DFT results

| compound | symmetry | system | method | remark | substitutional energy [eV] |
|---|---|---|---|---|---|
| LiInO$_{2}$ | I4$_{1}$/amd | manganese-for-lithium substitution (MnLi), 1 in 8 | optB88-vdW | doubtful: it includes the strain energy of another functional's geometry | 2.4 |
| Li$_{4}$Zn$_{4}$AsP$_{3}$ | P$\bar{4}$3m | carbon-for-arsenic substitution (CAs), 1 in 4 | PBEsol+D3 | doubtful | 2.7 |
| CuPt-ordered InGaAs$_{2}$ | - | silicon-for-gallium substitution (SiGa), 1 in 7 | r²SCAN | - | 1.6 |
| NaCdSb | Pnma | Ga substituting for Cd, 1 in 8 | r²SCAN+rVV10 | - | 0.6 |
| Ge3Si3N8 | R-3m | O substituting for N (next to 3 Ge and 1 Si), 1 in 16 | GGA-PBE | - | -1.2 |
| CuPt-ordered In2AsSb | R3m | Ge substituting for Sb, 1 in 7 | PET-OMat-S (machine-learned potential) | - | 0.7 |
| MgZnO$_{2}$ | P3m1 | copper-for-zinc substitution (CuZn) (site 1 of 2), 1 in 8 | GGA-PBE | - | 2.5 |
| Hf$_{3}$ZrO$_{8}$ | Amm2 | niobium-for-hafnium substitution (NbHf) (site 1 of 2), 1 in 6 | rSCAN | doubtful: it includes the strain energy of another functional's geometry | 3.6 |